Simulation summary

compound & system & method & remark & classical electron-capture energy barrier from the crossing of the configuration-coordinate curves, initial charge 0 [eV] & Marcus barrier for electron capture in charge state 0 [eV] \\
\hline
monoclinic hafnium oxide & bromine dopant on an oxygen site, on the O site with 3 Hf neighbours at a mean 2.08 Å, net spin 1 μB at charge 0 and 0 μB at charge -1 & DD-r²SCAN & such barriers missed their lab check, and real ones can be far lower & 0.00 & 0.01 \\